DFT results

HSE06 (relaxed in HSE06) run on O vacancy capturing one H in amorphous In-Sn-O (In:Sn = 1:1) (remark: a learned potential made the glass; not checked against measurements; the RPA puts such levels lower in energy; some of its traps are shallow in r2SCAN, and may ionise in a larger cell; leaves out sites that trap nothing; at some sites another trap is over 1 eV lower) finished: std. dev. of the charge-state transition level ε(+1/-1) over sites = 0.47 eV
PBEsol on HSE06 geometries run on zircon-type ZrSiO4, F–Al defect pair (F_O–Al_Si), charge -1, spin 1/2, about Cs symmetry, nucleus: Al with 3 O at 1.70 to 1.71 Å and 1 F at 1.74 Å, part of the defect, 3.86 Å from the atom with the most spin (remark: the isotropic part lacks core polarization) finished: isotropic hyperfine parameter a for ²⁷Al = -0.01 MHz, axial part b of the aluminum-27 hyperfine interaction (A∥ = A_iso + 2b) = 0.16 MHz
ωB97M-V/C-PCM//B3LYP-D4 with no outer waters and a literature proton hydration energy run on deprotonation of [Pt(C3H2O4)(H2O)2] to [Pt(C3H2O4)(OH)(H2O)]⁻ and H⁺ in aqueous solution, ligand, in any protonation state: malonate (remark: the same calculation in ωB97M-V/SMD missed its lab check; a structure keeps a stray imaginary mode) finished: ionisation constant pKa at 25 °C = 2.9
transition-state theory on r2SCAN+rVV10 run on non-crystalline MgSiO3, one triplet O2 molecule, at one cell's bottleneck, in a ring of 2 Mg, 4 Si and 6 O atoms, centred 1.97 Å from the nearest atom of the undisturbed glass, closest contact O to O 2.25 Å (remark: not checked against measurements; a learned potential made the glass; bonds of the glass change; the search can miss sites where the gas takes an electron or reacts; a lower path may be missing; uncertain by an order of magnitude or more; a real film may be far more permeable) finished: log10(P in mol/m/s/Pa) for the given cell, dilute-gas regime, 25 °C = -60.7, log10(P in mol/m/s/Pa) for the given cell, dilute-gas regime, 200 °C = -44.1, log10(P in mol/m/s/Pa) for the given cell, dilute-gas regime, 400 °C = -35.5, log10(P in mol/m/s/Pa) for the given cell, dilute-gas regime, 900 °C = -26.8